{"compound": "AlMo3Si2ON8H3", "space_group": "Cm", "system": "(111) face", "method": "r2SCAN+rVV10", "remark": "may be polar", "surface energy [J/m2]": 3.08}